Calculated properties

| Crystal | Case | Theory | Remark | Result |
|---|---|---|---|---|
| the aqueous cleavage of the W-O bond of WO2(OH)-OWO2OH (a cluster model of WO3) by oxalic acid | 3 further explicit waters, etchant at 1 mol/L, a path on which the metal first binds the new group | LC-ωPBE-D3(BJ)/SMD//B3LYP-D4 | this method missed its lab check; the metal has fewer neighbors than in many solids, so may react far more easily than its film; the metal may hold too few waters; ωB97M-V's barriers on metals are below measured ones; forms with a further bridge, which can be much lower, were left out | overall free-energy barrier ΔG‡ (25 °C, largest climb from the reactants or any earlier minimum) 39.7 kJ mol⁻¹; log10 k (Eyring, per bond, k in s⁻¹, 25 °C, 1 M etchant) 5.8 |
| HF2⁻/NH4⁺ etching of the Si-H bond of the SiH2(GeH3)-H cluster (model for SiGe) in water | 3 further explicit waters, etchant at 1 mol/L, its parts already together, associative path | PBE0-D3(BJ)/SMD//B3LYP-D4 | this method missed its lab check | overall free-energy barrier ΔG‡ (25 °C, largest climb from the reactants or any earlier minimum) 74.4 kJ mol⁻¹; log10 of the Eyring rate constant per bond (s⁻¹) at 25 °C and 1 M preassociated etchant -0.2 |
| Si-Ge bond oxidation by H2O2 + HCl in water (SiGe, cluster model SiH(OH)2-GeH3) | 3 further explicit waters, etchant at 1 mol/L, its parts already together, multistep oxidation | ωB97M-V/SMD//B3LYP-D4 | this method missed its lab check; ωB97M-V's barriers for Ge and SiGe are far above those from measured etch rates | overall free-energy barrier ΔG‡ (25 °C, largest climb from the reactants or any earlier minimum) 86.6 kJ mol⁻¹; log10 of the Eyring rate constant per bond (s⁻¹) at 25 °C and 1 M preassociated etchant -2.4 |
| Si–Si bond cleavage in the silicon cluster model SiHF2-SiH3 by HF2⁻ in the presence of NH4⁺ in aqueous solution | 3 further explicit waters, etchant at 1 mol/L, its parts already together, associative path | ωB97M-V/C-PCM//B3LYP-D4 | this method missed its lab check | overall free-energy barrier ΔG‡ (25 °C, largest climb from the reactants or any earlier minimum) 76.7 kJ mol⁻¹; log10 of the Eyring rate constant per bond (s⁻¹) at 25 °C and 1 M preassociated etchant -0.6 |
| aqueous-phase scission of the silicon–oxygen bond in Si(OH)2F-OSiH3 (a molecular model for SiO2) by the F⁻ ion | no further explicit waters, etchant at 1 mol/L, associative path | LC-ωPBE-D3(BJ)/SMD//B3LYP-D4 | this method missed its lab check; with so few waters the barrier may be far off | overall free-energy barrier ΔG‡ (25 °C, largest climb from the reactants or any earlier minimum) 74.8 kJ mol⁻¹; log10 k (Eyring, per bond, k in s⁻¹, 25 °C, 1 M etchant) -0.3 |
| Si–Si bond cleavage in the silicon cluster model SiH2F-SiH3 by HF2⁻ in the presence of NH4⁺ in aqueous solution | 3 further explicit waters, etchant at 1 mol/L, its parts already together, associative path | ωB97M-V/SMD//B3LYP-D4 | this method missed its lab check | overall free-energy barrier ΔG‡ (25 °C, largest climb from the reactants or any earlier minimum) 72.7 kJ mol⁻¹; log10 of the Eyring rate constant per bond (s⁻¹) at 25 °C and 1 M preassociated etchant 0.1 |
| aqueous cleavage of the B-O bond of B(OH)F-OSi(OH)3 (a cluster model of borosilicate glass) by HF2⁻ with NH4⁺ | 3 further explicit waters, etchant at 1 mol/L, its parts already together, associative path | PBE0-D3(BJ)/SMD//B3LYP-D4 | this method missed its lab check; rough, as its top isn't a saddle | largest free energy barrier at 25 °C measured from the reactants or any preceding on- or off-pathway minimum 48.8 kJ mol⁻¹; log10 of the Eyring rate constant per bond (s⁻¹) at 25 °C and 1 M preassociated etchant 4.2 |
| Si-Cl bond scission by HF in the halogen-etched Si model cluster Si(SiH3)3-Cl in water | 1 further explicit water, etchant at 1 mol/L, associative path | DLPNO-CCSD(T)/CBS//B3LYP-D4 plus ωB97M-V/SMD solvation | this method missed its lab check | overall free-energy barrier ΔG‡ (25 °C, largest climb from the reactants or any earlier minimum) 57.4 kJ mol⁻¹; log10 k (Eyring, per bond, k in s⁻¹, 25 °C, 1 M etchant) 2.7 |
| breaking of the Si–N bond in the SiCN model compound Si(CH3)(NH2)2-NHSiH3 by HF combined with HCl under aqueous conditions | 3 further explicit waters, etchant at 1 mol/L, its parts already together, an alternative to the lowest path found, associative path | LC-ωPBE-D3(BJ)/SMD//B3LYP-D4 | this method missed its lab check; ωB97M-V's Si-N barriers are far below those from measured etch rates | overall free-energy barrier ΔG‡ (25 °C, largest climb from the reactants or any earlier minimum) 40.9 kJ mol⁻¹ |
| OH⁻-induced Ge–Ge cleavage of Ge(GeH3)(OH)F-GeH3 in water (cluster model for Ge) | 3 further explicit waters, etchant at 1 mol/L, associative path | ωB97M-V/C-PCM//B3LYP-D4 | this method missed its lab check; ωB97M-V's barriers for Ge and SiGe are far above those from measured etch rates | overall free-energy barrier ΔG‡ (25 °C, largest climb from the reactants or any earlier minimum) 67.0 kJ mol⁻¹; log10 k (Eyring, per bond, k in s⁻¹, 25 °C, 1 M etchant) 1.0 |
| SiH2(SiH2)5 + HF2⁻ reaction in water (Si-Si cleavage at SiH2-SiH2, ring cluster model of a-Si) | 3 further explicit waters, etchant at 1 mol/L, an alternative to the lowest path found, associative path | LC-ωPBE-D3(BJ)/SMD//B3LYP-D4 | this method missed its lab check | overall free-energy barrier ΔG‡ (25 °C, largest climb from the reactants or any earlier minimum) 125.9 kJ mol⁻¹ |
| aqueous oxidation of an edge SiHF-Si linkage in an H-terminated 10-atom Si cluster that represents the (100) surface, by H2O2 in the presence of the F⁻ ion | 3 further explicit waters, etchant at 1 mol/L, its parts already together, multistep oxidation | ωB97M-V/SMD//B3LYP-D4 | this method missed its lab check; B3LYP-D4 and ωB97M-V disagree, so the saddle may be misplaced | largest free energy barrier at 25 °C measured from the reactants or any preceding on- or off-pathway minimum 69.9 kJ mol⁻¹; log10 of the Eyring rate constant per bond (s⁻¹) at 25 °C and 1 M preassociated etchant 0.5 |
| aqueous cleavage of the Sn-O bond of Sn(OH)3-OSn(OH)2CH3 (a cluster model of a tin-oxo resist) by F⁻ | 3 further explicit waters, etchant at 1 mol/L, an alternative to the lowest path found, a path on which the metal first binds the new group | PBE0-D3(BJ)/SMD//B3LYP-D4 | this method missed its lab check; the metal has fewer neighbors than in many solids, so may react far more easily than its film; the metal may hold too few waters; ωB97M-V's barriers on metals are below measured ones; forms with a further bridge, which can be much lower, were left out | overall free-energy barrier ΔG‡ (25 °C, largest climb from the reactants or any earlier minimum) 49.7 kJ mol⁻¹ |
| oxidation of the Si–C bond in low-k OSG (modeled as a Si(OSiH3)(OH)2-CH3 cluster) by H2O2 in water | 3 further explicit waters, etchant at 1 mol/L, multistep oxidation | LC-ωPBE-D3(BJ)/SMD//B3LYP-D4 | this method missed its lab check | overall free-energy barrier ΔG‡ (25 °C, largest climb from the reactants or any earlier minimum) 195.7 kJ mol⁻¹; log10 k (Eyring, per bond, k in s⁻¹, 25 °C, 1 M etchant) -21.5 |
| aqueous cleavage of the Zn-O bond of Zn(OH)(H2O)2-OIn(OH)2(H2O) (a cluster model of an oxide of In, Ga, Zn or Sn, such as IGZO or ITO) by acid hydrolysis with H3O⁺ | 3 further explicit waters, etchant at 1 mol/L, hydrolysis | ωB97M-V/SMD//B3LYP-D4 | this method missed its lab check; the metal has fewer neighbors than in many solids, so may react far more easily than its film; the metal may hold too few waters; ωB97M-V's barriers on metals are below measured ones; forms with a further bridge, which can be much lower, were left out | overall free-energy barrier ΔG‡ (25 °C, largest climb from the reactants or any earlier minimum) 27.9 kJ mol⁻¹; log10 k (Eyring, per bond, k in s⁻¹, 25 °C, 1 M etchant) 7.9 |
| aqueous HF/H3O⁺ cleavage of the Ge-F bond in Ge(OH)3-F | 3 further explicit waters, etchant at 1 mol/L, its parts already together, an alternative to the lowest path found, associative path | r²SCAN-D4/SMD//B3LYP-D4 | this method missed its lab check | overall free-energy barrier ΔG‡ (25 °C, largest climb from the reactants or any earlier minimum) 34.9 kJ mol⁻¹ |
| Si-Si bond cleavage in SiH2(SiH3)-SiH3 (a cluster model of silicon) by HF2⁻ in aqueous solution | 2 further explicit waters, etchant at 1 mol/L, associative path | DLPNO-CCSD(T)/CBS//B3LYP-D4 plus ωB97M-V/SMD solvation | this method missed its lab check | overall free-energy barrier ΔG‡ (25 °C, largest climb from the reactants or any earlier minimum) 113.0 kJ mol⁻¹; log10 k (Eyring, per bond, k in s⁻¹, 25 °C, 1 M etchant) -7.0 |
| H3PO4-mediated Mo–O bond scission in the MoO3 model cluster MoO2(OH)-OMoO2OH in water | no further explicit waters, etchant at 1 mol/L, an alternative to the lowest path found, a path on which the metal first binds the new group | ωB97M-V/C-PCM//B3LYP-D4 | this method missed its lab check; the metal has fewer neighbors than in many solids, so may react far more easily than its film; the metal may hold too few waters; ωB97M-V's barriers on metals are below measured ones; forms with a further bridge, which can be much lower, were left out | overall free-energy barrier ΔG‡ (25 °C, largest climb from the reactants or any earlier minimum) 42.1 kJ mol⁻¹ |
| oxidation by aqueous H2O2 of the Ge–H bond in SiGe modeled as a GeH(SiH3)F–H cluster | 3 further explicit waters, etchant at 1 mol/L, an alternative to the lowest path found, one-step oxidation | ωB97M-V/C-PCM//B3LYP-D4 | this method missed its lab check; probably too high, as this functional overestimates saddles with a long O-O bond; ωB97M-V's barriers for Ge and SiGe are far above those from measured etch rates | overall free-energy barrier ΔG‡ (25 °C, largest climb from the reactants or any earlier minimum) 149.1 kJ mol⁻¹ |
| Ge-H oxidation of GeH(GeH3)(OH)-H (Ge cluster model) by H2O2(aq) | 3 further explicit waters, etchant at 1 mol/L, multistep oxidation | LC-ωPBE-D3(BJ)/SMD//B3LYP-D4 | this method missed its lab check; ωB97M-V's barriers for Ge and SiGe are far above those from measured etch rates | overall free-energy barrier ΔG‡ (25 °C, largest climb from the reactants or any earlier minimum) 176.1 kJ mol⁻¹; log10 k (Eyring, per bond, k in s⁻¹, 25 °C, 1 M etchant) -18.1 |
| water-induced Si–O bond rupture in a low-κ organosilicate modeled as a Si(CH3)(OH)2-OH cluster in aqueous solution | 3 further explicit waters, in pure water, an alternative to the lowest path found, associative path | ωB97M-V/SMD//B3LYP-D4 | this method missed its lab check | overall free-energy barrier ΔG‡ (25 °C, largest climb from the reactants or any earlier minimum) 116.7 kJ mol⁻¹ |
| aqueous cleavage of the Si-H bond of Si-H at a corner of a ten-atom cage cut from silicon and capped with H, as on a (111) face (a cluster model of silicon) by HF2⁻ with NH4⁺ | 3 further explicit waters, etchant at 1 mol/L, its parts already together, direct path with no adduct | ωB97M-V/C-PCM//B3LYP-D4 | this method missed its lab check | overall free-energy barrier ΔG‡ (25 °C, largest climb from the reactants or any earlier minimum) 133.4 kJ mol⁻¹; log10 of the Eyring rate constant per bond (s⁻¹) at 25 °C and 1 M preassociated etchant -10.6 |
| Si-Si bond cleavage in SiH2(SiH3)-SiH3 (a cluster model of silicon) by F⁻ in aqueous solution | 4 further explicit waters, etchant at 1 mol/L, associative path | ωB97M-V/C-PCM//B3LYP-D4 | this method missed its lab check | overall free-energy barrier ΔG‡ (25 °C, largest climb from the reactants or any earlier minimum) 104.0 kJ mol⁻¹; log10 k (Eyring, per bond, k in s⁻¹, 25 °C, 1 M etchant) -5.4 |
| H3O⁺-promoted hydrolysis of the Si–N bond of the Si3N4 model cluster SiF3-NHSi(NH2)3 in water | 3 further explicit waters, etchant at 1 mol/L, associative path | PBE0-D3(BJ)/SMD//B3LYP-D4 | this method missed its lab check; ωB97M-V's Si-N barriers are far below those from measured etch rates | overall free-energy barrier ΔG‡ (25 °C, largest climb from the reactants or any earlier minimum) 25.4 kJ mol⁻¹; log10 k (Eyring, per bond, k in s⁻¹, 25 °C, 1 M etchant) 8.3 |